Computed values

- La2NiTe [R-3m], on the lattice of La2PtTe: PET-OMat-S (machine-learned potential) lowest zone-centre optic mode frequency (negative when imaginary) 56.36 cm^-1
- ZrTe<sub>2</sub>S<sub>6</sub> [C2/m], ε<sub>biax</sub> = -3% in the (001) plane: PET-OMat-S+D3(BJ) (machine-learned potential) lowest zone-centre optic mode frequency (negative when imaginary) 54.19 cm^-1
- HgCd2Zn3Te6 [P3m1]: GGA-PBEsol lowest zone-centre optic mode frequency (negative when imaginary) 17.69 cm^-1
- CaGe [Cmcm], +1.5% biaxial strain in the (001) plane: r2SCAN meta-GGA lowest zone-centre optic mode frequency (negative when imaginary) 83.23 cm^-1
- CaAg2SiS3Se [P1]: GGA-PBEsol lowest zone-centre optic mode frequency (negative when imaginary) 40.81 cm^-1
- Hf3C2 [P-3m1]: r2SCAN meta-GGA lowest zone-centre optic mode frequency (negative when imaginary) 92.31 cm^-1
- ScZrCoZn [P4mm], +4.5% shear strain between [001] and [100]: GGA-PBEsol lowest zone-centre optic mode frequency (negative when imaginary) 114.7 cm^-1
- B<sub>4</sub>NAs<sub>2</sub>Sb [I-42m], 0.5 GPa: GGA-PBEsol lowest zone-centre optic mode frequency (negative when imaginary) 184.9 cm^-1, direction-averaged optical dielectric constant 11.35, long-wavelength index of refraction (isotropic average) 3.369
- CoSnO<sub>3</sub> (cobalt metastannate) [R-3]: rigid-ion Morse (force field) lowest zone-centre optic mode frequency (negative when imaginary) 134.3 cm^-1
- HfCuSi2 [P4/nmm], -2.4% biaxial strain in the (001) plane: HSE06 hybrid DFT lowest zone-centre optic mode frequency (negative when imaginary) 110.2 cm^-1
- ZrCu<sub>2</sub>Hg [Fm-3m], cell parameters taken from ZrCu<sub>2</sub>Zn: GGA-PBEsol lowest zone-centre optic mode frequency (negative when imaginary) 160.3 cm^-1
- SrAl<sub>2</sub>PtPb [I4mm]: r2SCAN meta-GGA lowest zone-centre optic mode frequency (negative when imaginary) 62.34 cm^-1
- YScAl<sub>2</sub>N<sub>4</sub> [C2/m], ε<sub>biax</sub> = +1.2% in the (010) plane: r2SCAN meta-GGA lowest zone-centre optic mode frequency (negative when imaginary) 171.9 cm^-1, direction-averaged optical dielectric constant 7.165, long-wavelength index of refraction (isotropic average) 2.677
- Mg2PtPd [P4/mmm]: HSE06 hybrid DFT lowest zone-centre optic mode frequency (negative when imaginary) 91.97 cm^-1
- Sc<sub>2</sub>RuIn [P4/mmm], 4.5 GPa: HSE06 hybrid DFT lowest zone-centre optic mode frequency (negative when imaginary) 122.4 cm^-1
- Heusler TiRu<sub>2</sub>Al [Fm-3m]: r2SCAN meta-GGA lowest zone-centre optic mode frequency (negative when imaginary) 192.0 cm^-1
- Cs<sub>2</sub>MgI<sub>2</sub>Cl<sub>2</sub> [I4/mmm], uniaxial strain ε = -2.25% along [100]: r2SCAN meta-GGA lowest zone-centre optic mode frequency (negative when imaginary) -46.39 cm^-1, direction-averaged optical dielectric constant 3.000, long-wavelength index of refraction (isotropic average) 1.732
- ZrRh3 [Pm-3m], on the lattice of TiRh3: GGA-PBEsol lowest zone-centre optic mode frequency (negative when imaginary) 189.5 cm^-1, electron-phonon coupling constant λ 0.319, electron mean free path λ (300 K) 10.01 nm
- 2H-copper aluminum dioxide [P6<sub>3</sub>/mmc], ε<sub>biax</sub> = -0.8% in the (10-10) plane: r2SCAN meta-GGA lowest zone-centre optic mode frequency (negative when imaginary) 72.56 cm^-1
- Cd<sub>5</sub>SSe<sub>3</sub>Te [R3m]: SevenNet-l3i5 (machine-learned potential) lowest zone-centre optic mode frequency (negative when imaginary) 16.72 cm^-1
- BeHg<sub>6</sub>Te<sub>7</sub> [R3m]: r2SCAN meta-GGA lowest zone-centre optic mode frequency (negative when imaginary) 13.88 cm^-1
- VZrPtS<sub>6</sub> [P3m1], cell parameters taken from HfZrPtS<sub>6</sub>: r²SCAN+D3(BJ) (remark: doubtful: the result may have an error that comes from the set-up or the analysis) lowest zone-centre optic mode frequency (negative when imaginary) -203.8 cm^-1
- Z-phase TaCrN, ε<sub>biax</sub> = +0.75% in the (001) plane: r2SCAN meta-GGA lowest zone-centre optic mode frequency (negative when imaginary) 109.4 cm^-1
- Ca<sub>4</sub>Au<sub>2</sub>SbP [P2/m], cell parameters taken from Ca<sub>4</sub>Au<sub>2</sub>AsP: PET-OMat-S (machine-learned potential) lowest zone-centre optic mode frequency (negative when imaginary) -28.04 cm^-1